Computed values

SnGeAs₂ (Cm)
functional: r²SCAN+D3(BJ)
mean interatomic distance between germanium and its 4 nearest neighbouring atoms: 2.522 Å
mean interatomic distance between tin and its 4 nearest neighbouring atoms: 2.635 Å

Y₂Ge₂O₇ (P2₁/m)
functional: r2SCAN
mean interatomic distance between germanium and its 4 nearest neighbouring atoms: 1.752 Å

CuGe₂As₃ (Cc)
functional: r2SCAN
mean interatomic distance between germanium and its 4 nearest neighbouring atoms: 2.466 Å

Si3GeS8 (P1)
functional: r²SCAN+D3(BJ)
mean interatomic distance between germanium and its 4 nearest neighbouring atoms: 2.222 Å

Zn₂Ge₂PAs₃ (C2)
functional: HSE06
mean interatomic distance between germanium and its 4 nearest neighbouring atoms: 2.415 Å